Benchmark for Y3Pt2 (R-3)

Band gap: calculated: r²SCAN 0.00 eV; r2SCAN+rVV10 0.00 eV | measured: 0 eV (a metal, no gap)